Task: estimate the PBEsol ΔSCF on r2SCAN+rVV10 geometries result for a C atom (in C4H9AlO; bonded to 3 H and Al) of the adsorbed product of the step O-AlMe(OiPr)* + H → O-AlMe(OCMe2)* + H2 (earlier: AlMe2(OiPr) monomer binds at O-H and loses Me as CH4) on α-cristobalite SiO2(101) with 4.9 single silanols per nm² (coverage 0.61 per nm²) (remark: its lab check passed, but had no case like this; the product may have lower forms).
Answer: carbon 1s ionisation energy referred to the adsorbate-free surface's vacuum level after calibration against a single measured line 289.09 eV